Zr2Pt3Si4 in Cmce, (110) surface, 7.6 Å film by hybrid DFT (HSE06) -> work function Φ 4.5 eV
MgNiSn2 in Cmmm, No. 65, (100)-oriented surface, 4.6 Å film by hybrid DFT (HSE06) -> work function Φ 4.2 eV
MgSc4Zr in P4/mmm, No. 123, (101)-oriented surface, 12.4 Å film by hybrid DFT (HSE06) -> work function Φ 3.2 eV
TaW6 in R-3, No. 148, (10-10)-oriented surface, 6.8 Å film by DFT-PBEsol -> work function Φ 4.6 eV